First-principles data

With optB88-vdW//rev-vdW-DF2, we obtain for the reaction Co(Me-amd)2* → Co(CH3NC(CH2)NCH3)(Me-amd)* + H* on Si-terminated CoSi2(111) precovered with 2.0 Me-amd per nm² (1.49 nm² cell, Me-amd: N,N'-dimethylacetamidinate) (remark: the same calculation in rev-vdW-DF2 missed its lab check on clean surfaces' barriers; the layer rearranges into a higher form than its reference, and a lower one may exist) an activation barrier from the adsorbed reactant of 0.74 eV, an energy of the transition state relative to the gas-phase reactant of -2.01 eV and an energy of the transition state less that on the clean surface, both relative to the gas of 1.26 eV.
Calculations on the reaction Cu(hfac)(cod)* → Cu(CF3C(O)CC(CF3)O)(cod)* + H* on Al-terminated θ-CuAl2(001) precovered with 3.8 C2H5 per nm² (1.83 nm² cell, cod: 1,5-cyclooctadiene, hfac: hexafluoroacetylacetonate) with rev-vdW-DF2 (remark: this method missed its lab check on clean surfaces' barriers; the layer rearranges into a higher form than its reference, and a lower one may exist; an adsorbed state may be short-lived; it may split as it lands; the surface itself rearranges) yield an activation barrier from the adsorbed reactant of 2.37 eV.
Calculations on CH3CH2OH* → CH2CH2OH* + H* on Rh(111) precovered with 3.0 PF3/nm² (1.01 nm² surface supercell) with r2SCAN+rVV10//rev-vdW-DF2 (remark: the same calculation in rev-vdW-DF2 missed its lab check on clean surfaces' barriers; the slab's lower magnetic state isn't used) yield an activation barrier from the adsorbed reactant of 0.60 eV, a reverse activation barrier from the separately adsorbed products of 0.71 eV and an energy of the transition state less that on the clean surface, both relative to the gas of -0.12 eV.
With RPBE//rev-vdW-DF2, we obtain for the reaction HCOOH* → COOH* + H* on Mo(321) precovered with 2.4 (Cp) per nm² (1.67 nm² cell) (remark: the layer has a lower arrangement that the search missed; the barrier may be far too high, as the path may not begin at the reactant's lowest pose) an activation barrier from the adsorbed reactant of 0.56 eV and a reverse activation barrier from the separately adsorbed products of 0.98 eV.
Calculations on the reaction AlH(CH3)Cl* → AlH(CH3)* + Cl* on Al/Cu-terminated η2-CuAl(001) (axes b < c < a) with r2SCAN+rVV10//rev-vdW-DF2 (remark: the same calculation in rev-vdW-DF2 missed its lab check) yield an activation barrier from the adsorbed reactant of 0.61 eV and an energy of the transition state relative to the gas-phase reactant of -1.66 eV.
Calculations on the reaction AlH(acac)* → Al(acac)* + H* on Al-terminated NiAl(100) (acac: acetylacetonate) with r2SCAN+rVV10//rev-vdW-DF2 (remark: the same calculation in rev-vdW-DF2 missed its lab check) yield an activation barrier from the adsorbed reactant of 0.69 eV.
With RPBE//rev-vdW-DF2, we obtain for the reaction HfH(cyclo[CCHCHCHCH])Cp(NH)Cl* → HfH(cyclo[CCHCHCHCH])CpCl* + NH* on Hf/N-terminated HfN(100) (remark: the barrier may be too low, as DFT didn't follow the whole path) an activation barrier from the adsorbed reactant of 2.19 eV.
Calculations on AlH(N(CH3)2)* → AlH* + N(CH3)2* on Al/Ru-terminated RuAl(110) with r2SCAN+rVV10//rev-vdW-DF2 (remark: the same calculation in rev-vdW-DF2 missed its lab check; the slab's lower magnetic state isn't used) yield an activation barrier from the adsorbed reactant of 1.04 eV.